Simulation summary

[optB88-vdW//rev-vdW-DF2] atomic O adsorbed on Ru(10-15) precovered with 1.2 chd per nm², 1.69 nm² cell, chd: 1,3-cyclohexadiene (remark: the same calculation in rev-vdW-DF2 missed its lab check on clean surfaces; the clean surface's cell may differ in width): adsorption energy relative to that on the clean surface (positive = destabilized) = -0.07 eV
[r2SCAN+rVV10//rev-vdW-DF2] Al(C2H5)3 adsorbed on Al/Ni-terminated NiAl(110) precovered with 1.2 acac per nm², 1.64 nm² cell, acac: acetylacetonate (remark: the same calculation in rev-vdW-DF2 missed its lab check on clean surfaces; the clean surface's cell may differ in width): adsorption energy relative to that on the clean surface (positive = destabilized) = -0.01 eV
[r2SCAN+rVV10//rev-vdW-DF2] N(CH3)2-precovered Mo(110) (4.5 N(CH3)2 per nm²) with adsorbed CH3CH(CH3)OH, 1.12 nm² surface supercell (remark: the same calculation in rev-vdW-DF2 missed its lab check on clean surfaces; it binds differently on the clean surface): adsorption energy relative to that on the clean surface (positive = destabilized) = 0.82 eV
[r2SCAN+rVV10//rev-vdW-DF2] IrCp(CO)2 adsorbed on Ir(211) precovered with 1.6 (Cp) per nm², 1.82 nm² cell (remark: the same calculation in rev-vdW-DF2 missed its lab check on clean surfaces; an adsorbate's ring lies on the surface, and has nearly left its metal; a pose with a barely broken bond is lower; an adsorbed state may be short-lived; it may split as it lands): adsorption energy relative to that on the clean surface (positive = destabilized) = 0.35 eV
[rev-vdW-DF2] Ti(CH3)Cl3 adsorbed on the Si-terminated (111) face of C54-type TiSi2 after preadsorption of 17.6 H atoms per nm², 1.36 nm² surface supercell (remark: this method missed its lab check on clean surfaces; the surface itself rearranges; the layer rearranges into a higher form than its reference, and a lower one may exist; it may split as it lands; an adsorbed state may be short-lived; the layer has a lower arrangement that the search missed; the search may have missed a lower arrangement of the layer; may include a further rebuilding of the surface): adsorption energy relative to that on the clean surface (positive = destabilized) = 0.37 eV
[rev-vdW-DF2] N2O on Rh(111) with 1.9 preadsorbed MeCp ligands per nm², 1.57 nm² surface supercell (remark: this method missed its lab check on clean surfaces; the clean surface's cell may differ in width): adsorption energy relative to that on the clean surface (positive = destabilized) = -0.23 eV
[optB88-vdW//rev-vdW-DF2] SiH3SiH2SiH2 adsorbed on Si-terminated Mo3Si(110) precovered with 14.8 F per nm², 1.35 nm² surface supercell (remark: the same calculation in rev-vdW-DF2 missed its lab check on clean surfaces; the surface itself rearranges; the layer rearranges into a lower form than its reference; an adsorbate has partly split; the layer has a lower arrangement that the search missed; may include a further rebuilding of the surface): adsorption energy relative to that on the clean surface (positive = destabilized) = 1.35 eV
[RPBE//rev-vdW-DF2] Cu(dmap)2 adsorbed on Al-terminated θ-CuAl2(001) precovered with 10.9 O per nm², 1.83 nm² cell, dmap: 1-dimethylamino-2-propoxide (remark: the same calculation in rev-vdW-DF2 missed its lab check on clean surfaces; the surface itself rearranges; the layer rearranges into a higher form than its reference, and a lower one may exist; an adsorbed state may be short-lived; it may split as it lands; a bond is so stretched that an adsorbate may be little more than its pieces; the layer has a lower arrangement that the search missed; the clean surface was searched harder than the layer; it binds differently on the clean surface): adsorption energy relative to that on the clean surface (positive = destabilized) = 0.95 eV
[RPBE//rev-vdW-DF2] atomic H adsorbed on Ni/Si-terminated NiSi(111) precovered with 1.9 Me-amd per nm², 1.54 nm² cell, Me-amd: N,N'-dimethylacetamidinate (remark: the same calculation in rev-vdW-DF2 missed its lab check on clean surfaces; the search may have missed a lower arrangement of the layer; the clean surface's cell may differ in width): adsorption energy relative to that on the clean surface (positive = destabilized) = 0.08 eV
[r2SCAN+rVV10//rev-vdW-DF2] PtCl2(CO)2 adsorbed on Si-terminated PtSi(011) (axes b < a < c) precovered with 3.8 N(CH3)2 per nm², 1.58 nm² surface supercell (remark: the same calculation in rev-vdW-DF2 missed its lab check on clean surfaces; an adsorbed state may be short-lived; it may split as it lands; a pose with a barely broken bond is lower; it binds differently on the clean surface): adsorption energy relative to that on the clean surface (positive = destabilized) = 0.74 eV
[r2SCAN+rVV10//rev-vdW-DF2] TaI5 adsorbed on Al-terminated Al3Ta(110) precovered with 5.7 I per nm², 1.4 nm² cell (remark: the same calculation in rev-vdW-DF2 missed its lab check on clean surfaces; an adsorbed state may be short-lived; it binds differently on the clean surface): adsorption energy relative to that on the clean surface (positive = destabilized) = 2.14 eV
[RPBE//rev-vdW-DF2] atomic I adsorbed on Si-terminated CoSi2(111) precovered with 0.7 iPr-dad per nm², 1.49 nm² cell, iPr-dad: 1,4-diisopropyl-1,4-diazabutadiene (remark: the same calculation in rev-vdW-DF2 missed its lab check on clean surfaces; the clean surface's cell may differ in width): adsorption energy relative to that on the clean surface (positive = destabilized) = -0.03 eV